Simulation summary

PET-OMat-S+D3(BJ) (machine-learned potential) predicts that a nanosheet of cadmium chloride (space group R-3m, #166) (4 layers) has a cleaving energy of 0.2 J/m^2.
PBE predicts that HfSiC2 (space group P3m1) has a hole eff. mass (directional harmonic avg.) of 1.045 m₀.